1. Zn3Se2Te (space group Pmm2): PET-OMat-S (machine-learned potential) ΔEf -0.62 eV atom⁻¹
2. Rb4Pd2AsP3 (space group Pm): MACE-MPA-0 (machine-learned potential) ΔEf -0.53 eV atom⁻¹
3. Mg2Hg3S4Te (space group R3m): BLYP+D3 ΔEf -0.77 eV atom⁻¹
4. ordered Sn0.75Ge0.25 (space group C2/m): r2SCAN ΔEf 0.07 eV atom⁻¹
5. Pb4Te4SeS (space group P2/m): r2SCAN+rVV10 ΔEf -0.29 eV atom⁻¹
6. Zr2CuHg (space group P4/mmm): HSE06 ΔEf -0.11 eV atom⁻¹
7. GaSbTeO6 (space group P312): PBEsol ΔEf -1.15 eV atom⁻¹
8. AlNi2In (space group P63/mmc): OFR2 ΔEf -0.37 eV atom⁻¹
9. V5WN6 (space group P-62m): vdW-DF-cx (remark: doubtful: it includes the strain energy of another functional's geometry) ΔEf -1.50 eV atom⁻¹
10. Ba2SbAsO6 (space group Fm-3m): MACE-MPA-0+D3(BJ) (machine-learned potential) ΔEf -2.17 eV atom⁻¹
11. Rb2SiGeH6 (space group Pm): SCAN+rVV10 ΔEf -0.20 eV atom⁻¹
12. In4Bi (space group P-3m1): BEEF-vdW ΔEf 0.02 eV atom⁻¹
13. Hf2RhGa (space group P4/mmm): PBEsol ΔEf -0.59 eV atom⁻¹
14. BSi2P (space group I-42d): PBEsol ΔEf -0.18 eV atom⁻¹
15. Ga4N3P (space group P3m1): HSE06 ΔEf -0.33 eV atom⁻¹
16. Cu2Ge (space group P-62m): LAK (remark: doubtful: it includes the strain energy of another functional's geometry) ΔEf 0.13 eV atom⁻¹
17. Mg3Ga3Si2TaO14 (space group P321): r2SCAN ΔEf -2.67 eV atom⁻¹
18. Zr6CdAg (space group Pm-3): PBEsol ΔEf -0.10 eV atom⁻¹
19. In4GeBi2S (space group I-42m): r2SCAN ΔEf -0.16 eV atom⁻¹
20. TaRu5 (space group Cmmm): r2SCAN ΔEf -0.10 eV atom⁻¹
21. Ba2Sn (space group I4/mmm): HSE06 (remark: doubtful: it relaxed to a cell whose proportions differ from the given one's by over 8%) ΔEf -0.48 eV atom⁻¹
22. TaWTi2Si4 (space group Pmm2): HSE06 (remark: doubtful: it includes the strain energy of another functional's geometry) ΔEf -0.34 eV atom⁻¹
23. In2Ga5P6Sb (space group R3m): LDA (remark: doubtful: it includes the strain energy of another functional's geometry) ΔEf -0.28 eV atom⁻¹
24. MoVSe4 (space group P-6m2): LDA (remark: doubtful: it includes the strain energy of another functional's geometry) ΔEf -0.71 eV atom⁻¹
25. La2Au4Zn3Cd (space group C222): r2SCAN+D3(BJ)-ATM ΔEf -0.60 eV atom⁻¹
26. NaAlSTe (space group I212121): r2SCAN ΔEf -1.12 eV atom⁻¹
27. Sc3InGa2N6 (space group P3m1): r2SCAN ΔEf -1.10 eV atom⁻¹
28. NaLiTe (space group F-43m): WC (remark: doubtful: it includes the strain energy of another functional's geometry) ΔEf -0.92 eV atom⁻¹
29. Ti3C2As (space group P63/mmc): PET-OMat-S (machine-learned potential) ΔEf -0.94 eV atom⁻¹
30. GaBr2Cl (space group P1): HSE06+D3(BJ) ΔEf -1.15 eV atom⁻¹
31. ordered Ge0.5Si2.5C (space group R3m): PBEsol ΔEf 0.31 eV atom⁻¹
32. Pb6S5 (space group C2/m): MS-B86bl ΔEf -0.29 eV atom⁻¹